P42/nmc tetragonal Hf0.5Zr0.5O2:N (3.12% of anion sites) with charge-compensating V_O (1.56% of O sites), clamped to the polar phase's (111) plane at -2% biaxial strain, in its own lowest orientation, one quasi-random Hf16Zr16O61N2 cell | r2SCAN+rVV10 | average Bader charge of Hf: 2.72 e | average Bader charge of Zr: 2.68 e | average Bader charge of O: -1.36 e | average Bader charge of N: -1.76 e
polar orthorhombic (Pca21) HfO2 with N on 3.12% of the anion sites and compensating vacancies on 1.56% of the O sites, (001) film at -2% biaxial strain, Hf32O61N2 cell | r2SCAN+rVV10 | average Bader charge of Hf: 2.71 e | average Bader charge of O: -1.36 e | average Bader charge of N: -1.73 e
t-Hf0.5Zr0.5O2 (space group P42/nmc) with 1.56% of the anion sites occupied by S, stress-free, one quasi-random Hf16Zr16O63S cell | r2SCAN+rVV10 | average Bader charge of Hf: 2.73 e | average Bader charge of Zr: 2.68 e | average Bader charge of O: -1.36 e | average Bader charge of S: -1.17 e